Simulation summary

[hybrid DFT (HSE06)] C-for-Si substitution in the near-interface region of SiO2 on polar-oriented 4H-SiC, interface 2 between 4H-SiC (C face, (000-1)) and amorphous SiO2, 1.3 Å into the SiO2, 4 O nearest neighbours (remark: one site in one model; this method missed its lab check): A_iso(17O) of the atom with the highest spin population, q = +1 = -30.2 MHz
[hybrid DFT (HSE06)] interstitial oxygen near the interface between amorphous HfO2 and the underlying amorphous In3GaZn2O8, within the a-In3GaZn2O8 film, 4.3 Å away from interface no. 2, (2 In, 2 Zn)-coordinated at net charge +2, (3 In, 1 Zn)-coordinated at net charge -2 (remark: one site in one model; the defect moves or rebonds away from this site; its depth differs with its charge; this method missed its lab check): A_iso(17O) of the atom with the highest spin population, q = +2 = -45.9 MHz
[hybrid DFT (HSE06)] an O vacancy with added F near the interface of amorphous ZrO2 on amorphous Al2O3, 5.2 Å into the amorphous Al2O3 from interface 1 (remark: one site in one model; this method missed its lab check): A_iso(17O) of the atom with the highest spin population, q = +2 = -44.0 MHz
[HSE06+D3(BJ)] interstitial O near the interface of amorphous HfO2 on monolayer MoS2, 0.4 Å into the monolayer MoS2 from interface 1, bonded to 3 Hf at charge +1, bonded to 3 Hf at charge -2 (remark: one site in one model; its depth differs with its charge; this method missed its lab check): A_iso(17O) of the atom with the highest spin population, q = -1 = -49.5 MHz